DFT results

Calculations on Ni₅O₈ (100) (C2/m) (13.5 Å film) with HSE06 hybrid DFT (remark: not the ground state) yield an electron affinity of 4.36 eV.
Calculations on the (001) surface of ZnSi2O5 (Cmcm) (4.9 Å film) with DFT (PBEsol) yield an electron affinity of 4.68 eV.
Calculations on LuYO₃ (112̄0) (R3c) (8.5 Å film) with HSEsol yield an electron affinity of 1.95 eV.
Calculations on AlHg₂AgSe₄ (100) (I4̄2m) (9.0 Å film) with DFT (PBEsol) yield an electron affinity of 4.64 eV.
Calculations on SnPbMgSe₃ (112̄0) (P3m1) (8.3 Å film) with revTPSS yield an electron affinity of 3.39 eV.
With HSE06 hybrid DFT, we obtain for AlGa₃P₂Sb₂ (112̄0) (P3m1) (8.2 Å film) an electron affinity of 3.61 eV.
Calculations on ordered Si₀.₅Ge₀.₅ (010) (P2₁/m) (3.9 Å film, hydrogen-capped) with DFT (PBEsol) yield an electron affinity of 2.90 eV.
With DFT-LDA, we obtain for Al₄PAsSb₂ (112̄0) (P3m1) (8.3 Å film) an electron affinity of 4.08 eV.
With HSE06+D3, we obtain for a nanosheet of CdPSe₂S (C2/m) (2 layers) an electron affinity of 3.91 eV.
Calculations on the (100) surface of GeSiC2 (Ama2) (5.3 Å film) with HSE06 hybrid DFT yield an electron affinity of 4.45 eV.
With HISS, we obtain for the (100) surface of Fr2SnI4 (I4/mmm) (6.1 Å film) an electron affinity of 2.81 eV.
With vdW-DF-cx, we obtain for SnAlBaH (112̄0) (P3m1) (9.1 Å film) an electron affinity of 3.39 eV.